Simulation summary

amorphous InGaZnO4, Zn atom (bonded to 4 O; 3.88 Å from the defect) at interstitial H (charge -1; as a hydroxyl; nearest metals Zn at 2.5 Å, Zn at 2.5 Å, Ga at 2.7 Å, In at 2.9 Å and Ga at 3.0 Å) | r2SCAN meta-GGA (remark: such values missed their lab check; a learned potential made the glass; it may ionize in a larger cell; metals trap two of the electrons, and in HSE06 such forms are almost never as stable as charge +1) | C_Q (e²qQ/h) of ⁶⁷Zn -13.1 MHz | asymmetry ηQ of the quadrupole coupling tensor 0.60